Calculated properties

compound  symmetry  system  method  remark  result  experiment
cubic ordered Na<sub>0.25</sub>Li<sub>0.75</sub>TiIrSn  P-43m, cubic  -  DFT-PBEsol  -  K<sub>0</sub> 153 GPa  -
tetragonal MgTl<sub>2</sub>SiTe<sub>4</sub>  I-42m, tetragonal  neutral Vac<sub>Te</sub>, 32-atom supercell, elemental reference states  hybrid DFT (HSE06)  doubtful: it includes the strain energy of another functional's geometry  formation energy 1.94 eV  -
tetragonal Ca<sub>2</sub>NiAgC  P4/mmm, tetragonal  neutral C<sub>Ni</sub>, 30-atom supercell, elemental reference states  DFT (LDA)  doubtful: it includes the strain energy of another functional's geometry  formation energy 0.97 eV  -
orthorhombic BaZnCl<sub>4</sub>(001) surface  Pbcn, orthorhombic  10.2 Å thick  hybrid DFT (HSE06)  -  calculated direct band gap 6.202 eV  -
W5Mo3  P4/mmm  (110) surface, 8.9 Å film  HSE12s  -  calculated bandgap 0.00 eV  -
BaGaAl  P3m1  neutral Ba interstitial, 54-atom cell  DFT (r2SCAN)  -  displacement d<sub>max</sub> of the most displaced host atom 0.555 Å  -
cubic MgAuSb  F-43m, cubic  -  r2SCAN+D3(BJ)  -  N(E) within ~0.2 eV of E<sub>F</sub> 0.134 states/eV per atom  -
TaWS3Se  -  N substituting for S (site 1 of 3) in a sheet, 1 in 18  r2SCAN+SOC  doubtful  vacuum work function 5.68 eV  -
rhombohedral RbKSrCr<sub>2</sub>O<sub>8</sub>  R3m, rhombohedral  -  PET-OMAD-S (machine-learned potential)  doubtful: the cell and its end members may not have kept one structure  mixing energy relative to K<sub>2</sub>SrCr<sub>2</sub>O<sub>8</sub> and Rb<sub>2</sub>SrCr<sub>2</sub>O<sub>8</sub> in the R-3m structure 2.367 meV per atom  -
CdGaAsS  R3m  -  DFT (r2SCAN)  -  calculated bandgap 1.00 eV  -
tetragonal Zn<sub>6</sub>S<sub>2</sub>Se<sub>3</sub>Te  P-4m2, tetragonal  neutral Vac<sub>Zn</sub> (site 3 of 3), 24 atoms/cell  DFT-PBEsol  doubtful  net μ<sub>spin</sub> per cell 0.467 Bohr magnetons; maximum site-projected spin moment 0.087 Bohr magnetons  -
monoclinic ordered PtS<sub>0.25</sub>SeTe<sub>0.75</sub>  Pm, monoclinic  -  HSE06+D3(BJ)  doubtful: it includes the strain energy of another functional's geometry  formation energy -0.44 eV per atom  -
tetragonal CaLaZn  I4mm, tetragonal  -  DFT (r2SCAN)  -  N(E) within ~0.4 eV of E<sub>F</sub> 0.920 states/eV per atom  -
half-Heusler NbCoGe(110) surface  -  14.0 Å thick  HISS  -  calculated direct band gap 0.556 eV  -
tetragonal ordered Mg<sub>0.8</sub>Zn<sub>0.2</sub>In  P4/mmm, tetragonal  -  hybrid DFT (HSE06)  -  N(E) within ~0.2 eV of E<sub>F</sub> 0.318 states/eV per atom  -
monoclinic Mg<sub>2</sub>Cd<sub>4</sub>S<sub>3</sub>Se<sub>3</sub>  P2/m, monoclinic  neutral F<sub>i</sub>, 24 atoms/cell  mBJ  -  net μ<sub>spin</sub> per cell 1 Bohr magnetons; maximum site-projected spin moment 0.366 Bohr magnetons  -
tetragonal SrMgAg  P4/nmm, tetragonal  -  hybrid DFT (HSE06)  -  N(E) within ~0.2 eV of E<sub>F</sub> 0.580 states/eV per atom  -
Y2Pd6B  R-3m  -  DFT-PBEsol  -  formation energy -0.85 eV per atom  -
tetragonal AgPd<sub>2</sub>Bi  P4/mmm, tetragonal  -  DFT (r2SCAN)  -  a-axis lattice constant 3.481 Å; cell parameter along the c axis 6.083 Å; density 11.93 g/cc; average nearest-neighbor distance 2.876 Å; mean nearest-neighbour (NN) distance of silver for a coordination number of 14 3.062 Å  -
orthorhombic Pd<sub>8</sub>AuIn<sub>2</sub>  Immm, orthorhombic  -  MGGAC  -  N(E) within ~0.4 eV of E<sub>F</sub> 0.534 states/eV per atom  -
cubic MgScZnIn  F-43m, cubic  Li<sub>Mg</sub>, substitution level 1/8  hybrid DFT (HSE06)  -  ΔE<sub>sub</sub> -0.53 eV  -
trigonal Ag<sub>5</sub>Pb<sub>2</sub>O<sub>6</sub>  P-31m, trigonal  -  r2SCAN+rVV10  -  N(E) within ~0.4 eV of E<sub>F</sub> 0.101 states/eV per atom  -
MgLa2Y  C2/m  Sn substituting for Mg, 1 in 8  hybrid DFT (HSE06)  -  N(E) within ~0.4 eV of E<sub>F</sub> 0.990 states/eV per atom  -
tetragonal ScAl<sub>2</sub>N<sub>3</sub>  I-4m2, tetragonal  Si<sub>Al</sub>, substitution level 1/10  hybrid DFT (HSE06)  doubtful  net μ<sub>spin</sub> per cell 0.000 Bohr magnetons; maximum site-projected spin moment 0.000 Bohr magnetons  -
tetragonal Rh<sub>3</sub>Ni<sub>3</sub>Cu<sub>2</sub>Al<sub>8</sub>  P4/mmm, tetragonal  neutral Cu<sub>Rh</sub> (site 1 of 3), 32-atom supercell, elemental reference states  vdW-DF2  doubtful: it includes the strain energy of another functional's geometry  formation energy 1.33 eV  -
orthorhombic GeS  Cmcm, orthorhombic  -  HISS  -  calculated bandgap 0.82 eV  GeS (orthorhombic, Pnma): band gap 1.65 eV (direct)
HfZr2Ru3  P-3m1  (10-10) surface, 11.8 Å film  DFT (r2SCAN)  -  vacuum work function 3.38 eV  -
monoclinic Ba<sub>2</sub>PtPd(100) surface  P2<sub>1</sub>/m, monoclinic  5.7 Å thick  WC  doubtful  vacuum work function 0.35 eV  -
triclinic MgGa<sub>2</sub>S<sub>2</sub>Se<sub>2</sub>  P1, triclinic  -  mBJ  -  hole eff. mass (directional harmonic avg.) 1.241 m_0  -
NbS  P-3m1  Ti substituting for Nb, 1 in 18  r2SCAN+SOC  -  ΔE<sub>sub</sub> -1.18 eV  -
tetragonal ZrW<sub>4</sub>Mo<sub>5</sub>(110) surface  P4/mmm, tetragonal  6.7 Å thick  DFT (r2SCAN)  doubtful  N(E) within ~0.2 eV of E<sub>F</sub> 0.952 states/eV per atom  -
trigonal TiNb<sub>5</sub>Al<sub>2</sub>C<sub>4</sub>  P-3m1, trigonal  neutral Ti<sub>Al</sub>, 48-atom supercell, elemental reference states  SevenNet-0 (machine-learned potential)  -  formation energy 0.63 eV  -